tetragonal Pd₄Se(001) surface (No. 114), a half-occupied layer of Se termination above 2 Pd by r²SCAN → azimuthally averaged tensile surface stress 1.5 N/m
RuSbS (P21/c), Sb vacancy, in the growth that favours it most by r²SCAN with HSE06 band edges → energy of defect formation with the Fermi level at the gap centre 2.88 eV
rhombohedral NaNdSe₂(0001) surface (No. 166), a half-occupied layer of Na termination above Se, from the bulk band edges by r²SCAN+rVV10 (remark: 4f levels left out) → ionisation energy 3.72 eV
cubic Sc₆Sn₂O(111) surface (No. 225), O termination above Sc₃Sn and, on the other side, Sc₃Sn termination above Sc₃Sn by r²SCAN → average surface energy of the two slab faces 1.00 J/m^2, half the trace of the mean surface stress tensor (tensile positive) 0.4 N/m
triclinic GaSe₂ (No. 1), Se vacancy, 1a position with (x, y, z) = (0.5, 0.89, 0.24) by HSE06 (remark: From another starting structure this defect rearranged the whole cell, so a lower form exists, its energies are upper limits, and its levels may be wrong) → ε(0/-) − Ev 1.18 eV, Ec − ε(0/-) 0.42 eV
orthorhombic Rb₂Hg₃S₄ (No. 72), S vacancy, at the chemical potential limit most favorable to the defect by r²SCAN+rVV10 with HSE06 band edges → energy of defect formation with the Fermi level at the gap centre 0.55 eV
orthorhombic MgAg₃Zn₄(114) surface (No. 71), MgAg₃Zn₄ termination above MgAg₃Zn₄ by r²SCAN → surface energy σ 0.82 J/m^2
cubic Hg₃ZnS₄ (No. 215), Li-on-Hg substitution, at the chemical potential limit most favorable to the defect by r²SCAN+rVV10 with HSE06 band edges (remark: further charges may be stable) → formation energy E_f of the defect with charge +1 for a Fermi level at the top of the valence band 0.70 eV, formation energy E_f of the defect with charge -1 for a Fermi level at the top of the valence band 0.83 eV